Calculated properties

orthorhombic Ni2PdZn8 (space group No. 65) was studied in r2SCAN, where its hyperbolic window width equals 0.00 eV and its avg. Im ε_inter for λ from 800 to 2500 nm equals 31.
Within r2SCAN+rVV10, KLiMgBr4 (space group P21/m) is found to have an electron density-of-states effective mass of 0.36 mₑ, a conduction-band effective DOS at room temperature of 5.5e+18 per cm³, a CB1–CB2 separation of 1.20 eV, a valence-band hole effective mass of 1.6 mₑ, a hole density-of-states effective mass of 3.1 mₑ and a VB effective density of states at room temperature of 1.4e+20 per cm³.
Within r2SCAN+rVV10, C8H10F2N6O3 (space group P-1) is found to have an electron mass in a direction 7° away from the perpendicular to the b–c plane of 1.2 mₑ, a conduction-band effective mass at 4° to the b direction of 4.5 mₑ and an electron effective mass at 4° from the normal to the ab plane of 31 mₑ.
Y3Mg3AgAl2 (space group P-62m) was studied in r2SCAN, where its density of states at the Fermi level equals 0.42 per eV per atom.
monoclinic BiCl7Tl4 (space group No. 12) was studied in r2SCAN+rVV10, where its hole density-of-states effective mass equals 2.5 mₑ, its VB effective density of states at room temperature equals 9.9e+19 per cm³ and its E(VB) − E(VB−1) equals 0.31 eV.
monoclinic Hf5In2 (space group No. 12) was studied in r2SCAN, where its indium electric field gradient (Vzz) equals 9.45 ×10²¹ V/m², its asymmetry parameter η of the In EFG tensor equals 0.97, its modulus of the indium nuclear quadrupole coupling e²Qq/h equals 176 MHz and its highest In NQR frequency equals 27.1 MHz.
Within r2SCAN, cubic Fe12Mn17 (space group No. 217) is found to have a NN Fe–Fe separation of 2.36 angstrom, a Mn–Fe nearest-neighbor distance of 2.52 angstrom and a NN Mn–Mn separation of 2.59 angstrom.
Within r2SCAN, tetragonal Ga5La2Zn3 (space group No. 115) is found to have a mean Bader atomic volume of lanthanum of 23.1 Å^3, a mean Bader atomic volume of zinc of 17.8 Å^3 and a mean Bader atomic volume of gallium of 19.5 Å^3.
tetragonal CaSn2Sr (space group No. 123) was studied in r2SCAN, where its imaginary part of the dielectric constant due to interband transitions at 3 eV equals 9.9 and its imaginary part of the dielectric constant due to interband transitions at 5 eV equals 6.2.
Within r2SCAN+rVV10, rhombohedral InSnTe2 (space group No. 166) is found to have an unscreened free-electron (Drude) plasma energy of 4.75 eV, a minimum unscreened plasma energy over polarizations of 4.65 eV, an energy of the lowest plasmon mode of 14.40 eV, an interband absorption onset energy of 0.43 eV, an absorptance averaged over the solar spectrum in the opaque limit of 41 % and a luminous transmittance T_lum for a 10 nm thin film of 10 %.
Within r2SCAN, tetragonal Ga2IrPdSr (space group No. 129) is found to have a Drude plasma energy ħΩ_p of 4.28 eV, an RMS Fermi velocity of 5.80 ×10⁵ m/s, a λ × ρ0 of 16.4 ×10⁻¹⁶ Ω m², a min. plasma freq. of 2.84 eV, a largest principal plasma frequency of 4.84 eV and a ρλ along the most favorable axis of 13.0 ×10⁻¹⁶ Ω m².
orthorhombic Ir5Y2Zn5 (space group No. 47) was studied in r2SCAN, where its cell volume per atom equals 16.6 Å^3/atom.
Within r2SCAN, orthorhombic Ag2Ga2Sr5 (space group No. 64) is found to have a silver electric field gradient (Vzz) of 2.08 ×10²¹ V/m², an asymmetry parameter η of the Ag EFG tensor of 0.94, a gallium electric field gradient (Vzz) of -5.89 ×10²¹ V/m², an asymmetry parameter η of the Ga EFG tensor of 0.53, a modulus of the gallium nuclear quadrupole coupling e²Qq/h of 24.4 MHz and a highest Ga NQR frequency of 12.7 MHz.
Rb3PaPu2Te6 (space group C2/m) was studied in r2SCAN+rVV10, where its saturation magnetic polarisation Js equals 0.30 T and its DOS spin polarization at EF equals 100 %.
rhombohedral B2CaGeO6 (space group No. 148) was studied in r2SCAN, where its ΔEf equals -2.60 eV per atom.
orthorhombic Mn4NiPt5 (space group No. 47) was studied in r2SCAN, where its largest local spin moment inside an integration sphere equals 4.02 μ_B.